CaSnN2 (I41/amd) / r²SCAN+rVV10 / magnetic moment per atom: 0.0 μB per atom
YRu₂Ge₂ (#139) / r2SCAN / magnetic moment per atom: 0.0 μB per atom
Ba₃InAsP₂ (#64) / r2SCAN / magnetic moment per atom: 0.0 μB per atom
Fe₃Al (#139) / r2SCAN / magnetic moment per atom: 1.8 μB per atom [measured: Fe3Al (Fm-3m): saturation moment per atom = 1.3 μB]
ScRh₂In (#194) / r2SCAN / magnetic moment per atom: 0.0 μB per atom
SnWO₄ (#65) / r²SCAN+U / magnetic moment per atom: 0.0 μB per atom
wurtzite CdS (#186) / HSE06+D3 / magnetic moment per atom: 0.0 μB per atom
Ca₅MnCl₁₂ (#12) / r²SCAN+U+rVV10 (remark: the magnetic order is undecided) / magnetic moment per atom: 0.3 μB per atom